Calculated properties

compound & case & theory & result \\
\hline
gaseous ReOF & name: fluorooxorhenium & ωB97M-V//ωB97X-D3(BJ) & proportion of Re 6s character in the extra electron's orbital in the optimised anion structure 68 %; proportion of Re 5d character in the extra electron's orbital in the optimised anion structure 26 %; root-mean-square (RMS) radius of the orbital occupied by the extra electron in the geometry-optimized anion 1.8 angstrom \\
gaseous ReCl2 & name: rhenium dichloride & ωB97M-V//ωB97X-D3(BJ) & proportion of Re 6s character in the extra electron's orbital in the optimised anion structure 56 %; proportion of Re 5d character in the extra electron's orbital in the optimised anion structure 42 %; root-mean-square (RMS) radius of the orbital occupied by the extra electron in the geometry-optimized anion 1.8 angstrom \\
gaseous ReBr & name: rhenium monobromide & ωB97M-V//ωB97X-D3(BJ) & proportion of Re 6s character in the extra electron's orbital in the optimised anion structure 77 %; proportion of Re 5d character in the extra electron's orbital in the optimised anion structure 15 %; fraction of the excess-electron orbital not spanned by the occupied free-atom shells at the anion equilibrium geometry 4 %; root-mean-square (RMS) radius of the orbital occupied by the extra electron in the geometry-optimized anion 2.1 angstrom \\
gaseous ReO & name: rhenium monoxide & ωB97M-V//ωB97X-D3(BJ) & proportion of Re 6s character in the extra electron's orbital in the optimised anion structure 82 %; proportion of Re 5d character in the extra electron's orbital in the optimised anion structure 11 %; fraction of the excess-electron orbital not spanned by the occupied free-atom shells at the anion equilibrium geometry 6 %; root-mean-square (RMS) radius of the orbital occupied by the extra electron in the geometry-optimized anion 2.0 angstrom \\